Within GGA-PBEsol, the band of the rock of CH3 bonded to Si (mixed with the antisymmetric Si-C stretch of CH3 bonded to Si; motion of the slab's own bonds; the 2nd highest in wavenumber of 3 such; 5 modes per cell) at the reacting site after the step O-H* + HfCl4 → O-HfCl3* + HCl on α-cristobalite SiO2(101) surface with 2.4 trimethylsiloxy and 2.4 OH groups per nm² (A_cell = 1.6 nm²) (remark: not checked against measurements; one of several forms of this termination; the product may have lower forms; less sure, as it couples to atoms that were held) is found to have an out-of-plane IR intensity per cell of 42 km/mol.